First-principles data

## hexagonal ZrCo3B2 (20-21) [P6/mmm, hexagonal]
DFT-r2SCAN results
E_surf: 2.79 J/m^2

## tetragonal Pd8Ge (100) [I4/mmm, tetragonal]
RPBE results
E_surf: 1.15 J/m^2

## triclinic Zr3W(P2O7)4 (001) [P1, triclinic]
DFT-r2SCAN results
E_surf: 0.88 J/m^2

## tetragonal Mg11Cd4ZnTe16 (101) [I-42m, tetragonal]
DFT-r2SCAN results
E_surf: 0.35 J/m^2

## tetragonal BaCu2O2 (103) [I4_1/amd, tetragonal]
DFT-r2SCAN results
E_surf: 0.73 J/m^2

## ScNi2In2 [P-3m1], (11-20) surface, no spin
DFT-r2SCAN results
E_surf: 1.29 J/m^2

## orthorhombic Sr2Pt2Cd (001) [Immm, orthorhombic]
DFT-r2SCAN results
E_surf: 0.72 J/m^2

## ε1-Cu3Ge (001) [Pmmn, orthorhombic]
DFT-r2SCAN results
E_surf: 1.04 J/m^2

## Zn16Si16Sb31As [C2], (310) surface
DFT-r2SCAN results
remark: may be polar
E_surf: 0.71 J/m^2

## triclinic Tc4Fe3Ga2 (011) [P-1, triclinic]
DFT-r2SCAN results
E_surf: 2.28 J/m^2

## LaAg5F8 [I-4m2], (110) surface
DFT-r2SCAN results
remark: may be polar
E_surf: 0.46 J/m^2

## CaMgZnP2 [P3m1], (0001) surface
DFT-r2SCAN results
E_surf: 0.71 J/m^2

## hexagonal Ba3MgSb2O9 (11-20) [P6_3/mmc, hexagonal]
r²SCAN+rVV10 results
E_surf: 1.25 J/m^2

## sulvanite Cu3VS4 [P-43m], (311) surface
DFT-r2SCAN results
remark: may be polar
E_surf: 0.69 J/m^2

## triclinic LiHf5Te10 (01-1) [P-1, triclinic], same orientation, cut at a different position
r²SCAN+rVV10 results
E_surf: 0.23 J/m^2

## beta-SrSi2 [I41/amd], (213) surface
DFT-r2SCAN results
E_surf: 0.69 J/m^2

## tetragonal LiAlGeS4 (211) [I-4, tetragonal]
r²SCAN+rVV10 results
remark: may be polar
E_surf: 0.82 J/m^2

## cubic VPd3 (100) [Pm-3m, cubic]
DFT-r2SCAN results
E_surf: 1.81 J/m^2

## triclinic Ba4Ge2Te5Se3 (100) [P1, triclinic]
r²SCAN+rVV10 results
E_surf: 0.39 J/m^2

## Nb3Tc [P4/mmm], (112) surface
DFT-r2SCAN results
E_surf: 2.86 J/m^2

## monoclinic Y5Pt2 (20-1) [C2/c, monoclinic]
DFT-r2SCAN results
E_surf: 1.19 J/m^2

## orthorhombic Ti3H2 (013) [Immm, orthorhombic]
DFT-r2SCAN results
E_surf: 1.76 J/m^2

## hexagonal ScAl2CON (10-10) [P6_3mc, hexagonal]
DFT-r2SCAN results
E_surf: 1.95 J/m^2

## Ti3Ni2 [Pmmm], (010) surface, no spin
DFT-r2SCAN results
E_surf: 2.33 J/m^2